Task: estimate the HSE06 result for an O vacancy near the SiO2/Al0.25Ga0.75N interface, polar faces of Al0.25Ga0.75N (Al0.25Ga0.75N(000-1)/a-SiO2, N face, interface 2, 2.7 Å into a-SiO2, site coordinated by 2 Si) (remark: one site in one model; includes a wider rearrangement of the stack; not converged with the cell's size; this method missed its lab check).
Answer: transition level above valence band of Al0.25Ga0.75N (+2/0) 3.47 eV, transition level below conduction band of Al0.25Ga0.75N (+2/0) 0.25 eV, transition level above valence band of amorphous SiO2 (+2/0) 4.32 eV and transition level below conduction band of amorphous SiO2 (+2/0) 3.16 eV

Task: estimate the r2SCAN result for a Si dangling bond (backed by three N) with added O near the interface of Si3N4 on the polar faces of Al0.25Ga0.75N (1.0 Å into the amorphous Si3N4 from interface 2, the N face, (000-1), of Al0.25Ga0.75N against Si3N4) (remark: one site in one model; a metastable level in HSE06; a lower structure may be missing; the passivant also bonds to other atoms; the same calculation in HSE06 missed its lab check).
Answer: transition level above valence band of Al0.25Ga0.75N (0/-1) 0.62 eV

Q: What does HSE06 give for an O vacancy near the interface of Al2O3 on Al0.25Ga0.75N(0001) (0.8 Å into the amorphous Al2O3 from interface 1, the Ga face, (0001), of Al0.25Ga0.75N against Al2O3, at a site bonded to 2 Al + 1 Ga) (remark: one site in one model; a metastable level; this method missed its lab check)?
A: The transition level above valence band of Al0.25Ga0.75N (+1/0) is 2.04 eV, the transition level below conduction band of Al0.25Ga0.75N (+1/0) is 1.67 eV, the transition level above valence band of amorphous Al2O3 (+1/0) is 2.34 eV and the transition level below conduction band of amorphous Al2O3 (+1/0) is 3.10 eV.